Simulation summary

Compound  System  Method  Remark  Result
one Ir atom on free-standing graphene with a trivacancy  -  rev-vdW-DF2 on r²SCAN+rVV10 geometries  the same calculation in r2SCAN+rVV10 missed its lab check  binding energy at the most stable site, relative to the free atom (positive = bound) 9.73 eV; energy relative to an adatom on the pristine sheet at its deepest site -8.23 eV
fragmentation [SnBr]⁺ → [Sn]⁺ + Br (gas phase)  -  ωB97M-V//ωB97X-D3(BJ)  not checked against measurements  reaction energy for dissociation at 0 K 3.23 eV
polar o-phase (Pca21) Hf0.5Zr0.5O2(001) with IrAl(110) top and bottom contacts shorted together  8 cation planes thick, ordered alloy, CsCl-type IrAl strained to fit the film, abrupt single-domain model, polarization counted from cubic fluorite, polarized from bottom to top, with one O moved from the film's outermost layer into the electrode at the bottom interface, one per 79 Å², neutral cell, planes counted from the interface that the polarization points away from  r²SCAN+rVV10  not checked against measurements  layer-averaged cation Bader charge (cation layer 7) 2.67 e; layer-averaged cation Bader charge (cation layer 8) 2.43 e
Si substituting for Mo at the coincidence interface of tetragonal MoSi2(110) with TiN(001)  substituting on the most open Mo site, one antisite atom per 1.06 nm², matched at 6:12 surface cells, rotated by 1.7°, TiN strained by 2.7% and -3.8%  DFT (r2SCAN)  not checked against measurements; an idealized interface, with no sites tried inside the TiN  E_seg relative to a substitutional site in bulk MoSi2 (negative if bound) -3.78 eV
gas-phase reaction B(OEt)3 → BH(OEt)2 + MeCHO  -  transition-state theory on CCSD(T)//PBE0-D3(BJ)  not checked against measurements  log10 of the first-order rate coefficient at the high-pressure limit, in s⁻¹, at 200 °C -18.7; log10 of the first-order rate coefficient at the high-pressure limit, in s⁻¹, at 300 °C -13.0; log10 of the first-order rate coefficient at the high-pressure limit, in s⁻¹, at 400 °C -9.0
gaseous RuH2(CO)3⁺  doublet, rearranged, cation of: tricarbonyldihydridoruthenium  ωB97X-D3(BJ)  -  Ru-H distance (min.) 1.837 Å; Ru-C distance (min.) 1.950 Å
amorphous indium-gallium oxide (1:2 In:Ga)  O atom (bonded to 1 In and 2 Ga at 1.89 to 2.25 Å), defect-free, melt-quenched sample 2  HSE06 on r²SCAN geometries  such values missed their lab check; a learned potential made the glass  ¹⁷O quadrupole coupling C_Q (eQV_zz/h) -3.23 MHz
amorphous In-Ga-Zn-O (In:Ga:Zn = 2:1:1)  In atom (bonded to 5 O; 3.36 Å from the defect) at interstitial H (charge +1; as a hydroxyl; nearest metals Ga at 2.3 Å, Zn at 2.5 Å, In at 2.7 Å, Ga at 2.7 Å and Zn at 2.8 Å)  DFT (r2SCAN)  such values missed their lab check, which had only other elements; a learned potential made the glass  QCC C_Q for In-115 92 MHz; electric-field-gradient (EFG) asymmetry η 0.85
a-SiO2 with an OH site density of 4.1 sites/nm²  reaction Mo(C6H6)2 → Mo(C6H6)* + C6H6, 1.45 nm² surface unit cell, gas-phase pressure of 10 Pa  transition-state theory on r²SCAN+rVV10  this method missed its lab check on sticking probabilities; a lower path may exist; a structure isn't fully relaxed; one patch of a glass that a learned potential made; the adsorbed product is no minimum; the products lie above the transition state; the slab has a lower form; with estimated vibrations  log₁₀ of the net reaction rate per surface site (s⁻¹) at 150 °C, side reactions ignored -23.1; log₁₀ of the net reaction rate per surface site (s⁻¹) at 250 °C, side reactions ignored -18.1; log₁₀ of the net reaction rate per surface site (s⁻¹) at 350 °C, side reactions ignored -14.7; log₁₀ of the net reaction rate per surface site (s⁻¹) at 450 °C, side reactions ignored -12.3
H-decorated O vacancy near the interface of amorphous Al2O3 on amorphous In3GaZn2O8  a-In3GaZn2O8 side of interface 1, d = 2.6 Å  hybrid DFT (HSE06)  one site in one model; the passivant doesn't stay bonded at the defect  net spin moment of the cell at charge +1 0.00 μ_B; minimum bond length at the H atom (H–O bond), charge state +1 0.969 Å; atomic charge of H in the intrinsic atomic orbital basis, charge state +1 0.36 e
the reaction CH3CH* → CH3* + CH* on Mo(111)  -  harmonic transition-state theory on rev-vdW-DF2  this method missed its lab check on barriers  log₁₀ of the forward rate constant kf (s⁻¹) at 200 °C 5.0; log₁₀ of the forward rate constant kf (s⁻¹) at 300 °C 6.3; log₁₀ of the forward rate constant kf (s⁻¹) at 400 °C 7.2; log10 kb (s⁻¹ per site, unit coverages) at 300 °C 0.9
gas-phase oxidative addition Rh(EtCp)(CO) + HCl → RhH(EtCp)Cl(CO)  -  PW6B95-D3(BJ)//ωB97X-D3(BJ)  the same calculation in ωB97M-V missed its lab check on transition metals' reaction enthalpies  ΔrH(298 K) -158.6 kJ mol⁻¹